DFT results

With DFT (r2SCAN), we obtain for a Mg atom occupying an Al lattice site (MgAl) in cubic ordered In0.25Al0.75P (space group P-43m, no. 215) (ordered phase of the alloy) (remark: this charge state isn't settled) a Mg–P nearest-neighbour bond length for charge 0 of 2.46 Å and a distance of the Mg atom from the lattice site, charge 0 of 0.12 Å.